one Al adatom at the triangular-microfaceted B step of the Rh(111) surface by RPBE -> step-foot site energy referenced to the terrace -0.791 eV
orthorhombic Hf0.5Zr0.5O2 capacitor with TiN(111) electrodes and an excess of 5.6 oxygen atoms per nm², Y on Hf's site (2.9 Å into the orthorhombic Hf0.5Zr0.5O2 from the electrode's outer plane that the polarization points towards; nearest its centre are Y at 0.0 Å, O at 2.2 Å and O at 2.2 Å) in a stack by PBEsol on r2SCAN geometries (remark: atoms' shifts narrowly missed their lab check; one small model of the interface; the oxide has a head-to-head domain wall) -> mean initial-state O 1s core-electron binding energy shift (ΔCEBE) induced by the defect on 2 atoms lying 2.2 Å from its centre -0.30 eV, defect-induced initial-state O 1s binding-energy shift averaged over 2 atoms 2.3 Å from the defect center (lower-valued of 2 site types at that distance) -0.33 eV, defect-induced initial-state O 1s binding-energy shift for one atom 2.3 Å from the defect center (higher-valued of 2 site types at that distance) -0.23 eV, defect-induced initial-state O 1s core-level shift for one atom 2.4 Å from the defect center -0.15 eV, defect-induced initial-state O 1s core-level shift for one atom 2.7 Å from the defect center -0.02 eV, defect-induced initial-state Ti 2p core-level shift for one atom 3.0 Å from the defect center -0.06 eV
In-doped cubic ZnS (F-43m) with 1.56% of the Zn sites substituted (4.0×10²⁰ cm⁻³), periodic array of neutral dopants, at the undoped r2SCAN lattice, no spin-orbit coupling by r²SCAN (remark: not checked against measurements; its carriers are neither clearly free nor bound; the conduction band edge is ill-defined) -> energy shift upon doping of the lowest majority-spin level of the split conduction band minimum -0.346 eV, spectral weight of the lowest-energy component of the split conduction band edge E_c for majority-spin electrons 45 %, shift of the second-lowest majority-spin component of the split CBM relative to the undoped CBM 0.190 eV, second-lowest split CB-edge level spectral weight, majority spin 55 %
one F atom on free-standing graphene with a single C vacancy whose 3 rim atoms are replaced by N by transition-state theory on rev-vdW-DF2 on r2SCAN+rVV10 geometries (remark: not checked against measurements; the atom probably desorbs more easily than it passes; rough, by a factor of ten or more; no tunnelling) -> log₁₀ of the rate in s⁻¹ of crossing the membrane's permeation barrier from the landing site (T = 25 °C) -52.9, log₁₀ of the rate in s⁻¹ of crossing the membrane's permeation barrier from the landing site (T = 400 °C) -16.4